{"formula": "Ru2HfAl", "sg": "P4/mmm", "xc": "r2SCAN", "DOS at the Fermi level [per eV per atom]": 0.47}
{"formula": "Cs2CuAuH6", "sg": "I4/mmm", "xc": "r2SCAN", "r2SCAN band gap without spin-orbit coupling [eV]": 2.21}
{"formula": "Zr4TiGa3", "sg": "Pmm2", "xc": "r2SCAN", "interband ε2 averaged over 800–2500 nm": 31}
{"formula": "barium manganate(VI) (BaMnO4)", "sg": "P212121", "xc": "r2SCAN+U", "Ba-site Vzz [×10²¹ V/m²]": 8.98, "EFG asymmetry parameter η at the Ba site": 0.55, "magnitude of the Ba quadrupole coupling constant [MHz]": 51.3, "position of the highest-frequency peak in the barium NQR spectrum [MHz]": 26.9, "Mn-site Vzz [×10²¹ V/m²]": 8.78, "EFG asymmetry parameter η at the Mn site": 0.30}
{"formula": "SrIr3", "sg": "R-3m", "xc": "r2SCAN", "V/N [Å³ per atom]": 19}
{"formula": "manganese aluminum (MnAl)", "sg": "Pmma", "xc": "r2SCAN", "R(450 nm) [%]": 50, "R(550 nm) [%]": 54, "R(633 nm) [%]": 60, "R(650 nm) [%]": 59}
{"formula": "CaPtH6", "sg": "R-3m", "xc": "r2SCAN shifted to the HSE06 gap", "static index of refraction (electronic only)": 2.20, "optical dielectric constant": 4.82, "589 nm refractive index": 2.28, "long-wavelength refractive-index anisotropy": 0.038, "birefringence Δn at 589 nm": 0.044, "Abbe coefficient": 18}
{"formula": "YPt4ZnAl2", "sg": "R-3m", "xc": "r2SCAN", "n(Y 4d) per atom summed over filled states": 1.9, "EF-referenced center of mass of the occupied Y 4d partial DOS [eV]": -2.29, "n(Pt 5d) per atom summed over filled states": 9.1, "EF-referenced center of mass of the occupied Pt 5d partial DOS [eV]": -3.58, "n(Zn 3d) per atom summed over filled states": 10, "EF-referenced center of mass of the occupied Zn 3d partial DOS [eV]": -7.61}
{"formula": "Cu8In3Sn", "sg": "R3m", "xc": "r2SCAN", "absorptive part of the interband relative permittivity at 3 eV": 9.4, "absorptive part of the interband relative permittivity at 5 eV": 7.0}
{"formula": "TiV5Mo4", "sg": "P4/mmm", "xc": "r2SCAN", "formation energy [eV per atom]": -0.1}
{"formula": "Mg8Ni2In", "sg": "C2/m", "xc": "r2SCAN", "DOS at the Fermi level [per eV per atom]": 0.35}
{"formula": "Cu2MgSiTe4", "sg": "I-42m", "xc": "r2SCAN+rVV10", "band gap pressure coefficient [meV/GPa]": 34.9, "computed band-gap deformation potential dE_g/d ln V [eV]": -1.92, "computed logarithmic volume derivative of the minimum direct bandgap [eV]": -3.87, "incompressibility K [GPa]": 55.0}